Calculated properties

## gaseous SbMe2, name: dimethylantimony
binary-encounter-Bethe (BEB) theory on G0W0 levels//ωB97X-D3(BJ) results
remark: this method missed its lab check
total electron-impact ionization cross section at the peak: 11.9 Å²

## gas-phase dissociative electron attachment e⁻ + Ge(OH)(iPr-amd) → Ge(OH) + iPr-amd⁻, iPr-amd: N,N'-diisopropylacetamidinato
PBE0-D3(BJ)//ωB97X-D3(BJ) results
remark: not checked against measurements
thermodynamic threshold (T = 0 K): 1.90 eV

## orthorhombic (Pca2_1) HfO2(001) ferroelectric capacitor with Mo(110) electrodes at zero bias, 8 cation layers in the film, Mo (bcc, Im-3m) strained to the film's in-plane lattice, sharp-interface monodomain model, P defined with respect to cubic fluorite
PBEsol on r2SCAN+rVV10 geometries results
remark: the same calculation in r2SCAN+rVV10 missed its lab check; includes any change in the interface's bonding
change in electron Schottky barrier height on polarization reversal (P away from minus toward the electrode): -0.42 eV

## gaseous PPhCl2, name: dichloro(phenyl)phosphine
G0W0@ωB97X-D3(BJ)//ωB97X-D3(BJ) results
binding energy of occupied level 7, counted from the highest, with levels of like energy grouped: 12.8 eV
binding energy of occupied level 8, counted from the highest, with levels of like energy grouped: 13.1 eV
binding energy of occupied level 9, counted from the highest, with levels of like energy grouped: 13.3 eV
binding energy of occupied level 10, counted from the highest, with levels of like energy grouped: 14.5 eV
binding energy of occupied level 11, counted from the highest, with levels of like energy grouped: 14.6 eV
binding energy of occupied level 12, counted from the highest, with levels of like energy grouped: 15.0 eV

## amorphous multicomponent oxide with In, Ga and Zn cations in a mole ratio of 1:2:1, Ga atom (bonded to 5 O; 3.25 Å from the defect) at interstitial H (charge -1; as H on metal; nearest metals Ga at 1.6 Å, Zn at 2.2 Å, Zn at 2.6 Å, Ga at 3.1 Å and Ga at 3.2 Å)
HSE06 on r2SCAN geometries results
remark: such values missed their lab check; a learned potential made the glass; usually not the lowest form at this charge; includes a lasting rearrangement of the glass
C_Q(⁷¹Ga): 12.8 MHz

## amorphous In-Ga-Zn oxide (In:Ga:Zn = 1:1:4), O atom (neighbours Ga at 1.87 Å (which has 4 O), Zn at 1.94 Å (4 O), In at 2.13 Å (5 O); 2.86 Å from the defect) at an O vacancy (charge +2; the missing O was bonded to 1 In and 2 Zn; nearest metals Zn at 1.9 Å, Zn at 2.2 Å, Zn at 2.6 Å, In at 3.0 Å and In at 3.4 Å), 1 eV broadening, energy scale calibrated to ZnO's measured peak
LAK with a full core hole on r2SCAN geometries results
remark: not checked against measurements; a learned potential made the glass
cross section at the 1st of 3 maxima in the O K-edge NEXAFS spectrum: 1.00 Mb
O K-edge absorption cross section at the 2nd of 3 peaks: 0.79 Mb
σ_abs at the 3rd of 3 O K-edge peaks: 0.46 Mb

## hafnium metal (P6_3/mmc, No. 194), vacancy-assisted Li migration, on the Hf sublattice, in a pair with one Hf vacancy
RPBE on r2SCAN geometries results
remark: not checked against measurements
Em in the (001) plane: 0.88 eV
upper bound on the migration barrier for three-dimensional diffusion: 0.95 eV
highest saddle-point energy for solute jumps, relative to the most stable solute–vacancy pair: 0.62 eV
impurity–vacancy binding energy (positive if attractive): 0.02 eV

## cadmium(II) telluride (F-43m, No. 216), shear plane (110), shear direction [1-10], remaining stresses zero
r²SCAN results
Cauchy shear stress at 1.4% shear strain: 0.12 GPa
Cauchy shear stress at 3.5% shear strain: 0.30 GPa
Cauchy shear stress at 7% shear strain: 0.58 GPa
Cauchy shear stress at 10.5% shear strain: 0.85 GPa
Cauchy shear stress at 14% shear strain: 1.08 GPa
Cauchy shear stress at 17.5% shear strain: 1.30 GPa